{"formula": "BaTeS3", "sg": "Pnma, No. 62", "case": "(001) facet, thickness t = 22.0 Å", "xc": "HISS", "computed energy band gap [eV]": 3.2}
{"formula": "MoNi5", "sg": "Cmmm, No. 65", "case": "(100) facet, thickness t = 3.6 Å", "xc": "SCAN+rVV10", "work function [eV]": 5.0}
{"formula": "PdAg2F5", "sg": "C2/c, No. 15", "case": "(110) facet, thickness t = 9.6 Å", "xc": "hybrid DFT (HSE06)", "electron affinity χ [eV]": 5.7}
{"formula": "Pt2Co5Al7", "sg": "P2/m", "xc": "DFT-LDA", "magnetic moment per atom [μB per atom]": 0.1}